Task: estimate the HSEsol result for Ba₁₂PbZn₁₂ZrS₂₈ in I4/m.
Answer: formation energy -1.6 eV/atom

Task: estimate the r²SCAN result for the calcium germanide CaGe in Pnma.
Answer: formation energy -0.7 eV/atom

Task: estimate the r²SCAN result for the radium nickel boride RaNi₂B₂ in Cmcm.
Answer: formation energy -0.3 eV/atom

Task: estimate the r²SCAN result for the tantalum molybdenum boride TaMoB₂ in Amm2.
Answer: formation energy -0.7 eV/atom

Q: What does r2SCAN+rVV10 give for the lithium mercury manganese selenide Li₄Hg₂₉Mn₂Se₃₂ in Cm?
A: The formation energy is -0.3 eV/atom.

Task: estimate the HSE result for the lanthanum yttrium aluminum oxide La₇YAl₈O₂₄ in Pm-3m.
Answer: formation energy -3.4 eV/atom

Task: estimate the r2SCANh result for the thorium nickel antimonide Th₃Ni₃Sb₄ in I-43d.
Answer: formation energy -1.1 eV/atom

Task: estimate the r²SCAN result for Co₂Ni₆Be₃ZnSi₄ in F-43m.
Answer: formation energy -0.4 eV/atom

Task: estimate the r2SCANh result for V₇SiO₂₀ in P1.
Answer: formation energy -2.4 eV/atom

Q: What does r2SCAN+rVV10 give for CuV13Mo14O77 in P1?
A: The formation energy is -2.1 eV/atom.

Task: estimate the r2SCAN+rVV10 result for the actinium vanadium oxide AcVO₄ in Pnma.
Answer: formation energy -3.3 eV/atom

Q: What does r²SCAN give for MgW₂CN₂ in P6₃/mmc?
A: The formation energy is -0.8 eV/atom.

Task: estimate the r2SCAN+rVV10 result for NaAcOTe in P4/nmm.
Answer: formation energy -2.4 eV/atom

Q: What does r2SCAN+rVV10 give for UB₆O₁₂ in R-3?
A: The formation energy is -2.6 eV/atom.

Task: estimate the HSE result for BiHf2Ti9O24 in P2.
Answer: formation energy -3.0 eV/atom

Task: estimate the r2SCAN+rVV10 result for TlCaF₅·H₂O in Cm.
Answer: formation energy -2.4 eV/atom

Q: What does r2SCAN+rVV10 give for Th3P4-type Th₃As₄?
A: The formation energy is -1.6 eV/atom.

Q: What does r²SCAN give for RbBaZrNbO₆ in P4₂/mmc?
A: The formation energy is -3.2 eV/atom.

Q: What does HSE06+D3 give for Ag₂CuPSe₄ in I-4?
A: The formation energy is -0.2 eV/atom.

Task: estimate the GGA-PBEsol result for BaIrAs2 in Cmcm.
Answer: formation energy -0.7 eV/atom

Q: What does vdW-DF-cx give for Rb₂Na₄Ba₆Sr₃Te₁₂ in P-3m1?
A: The formation energy is -1.5 eV/atom.

Q: What does r²SCAN give for the hafnium zirconium nitride Hf₁₂ZrN₇ in R-3?
A: The formation energy is -1.3 eV/atom.

Task: estimate the r2SCAN+U result for Pb₅V₃O₁₂F in P-1 (no spin).
Answer: formation energy -2.1 eV/atom

Task: estimate the r²SCAN result for Ti2AuB in Cmcm.
Answer: formation energy -0.6 eV/atom

Task: estimate the r²SCAN result for the manganese silicide MnSi₂ in P6₂22.
Answer: formation energy -0.1 eV/atom

Q: What does r²SCAN give for NaBaZrSbO₆ in R-3?
A: The formation energy is -2.7 eV/atom.

Q: What does r²SCAN give for Cd₃O₂S in Cc?
A: The formation energy is -1.0 eV/atom.

Q: What does r2SCAN+rVV10 give for AgIn₃₁P₃₁I in R3m?
A: The formation energy is -0.3 eV/atom.

Task: estimate the r²SCAN result for ScTi4N4 in I4/m.
Answer: formation energy -1.8 eV/atom

Q: What does r2SCAN+rVV10 give for CrTe16S7O56 in Pm?
A: The formation energy is -1.3 eV/atom.

Q: What does r²SCAN give for intermetallic Au₃Cd₃In₄ in Im-3m (no spin)?
A: The formation energy is -0.2 eV/atom.

Q: What does r2SCAN+U give for the potassium osmium oxide K₂Os₂O₉ in P-1?
A: The formation energy is -1.2 eV/atom.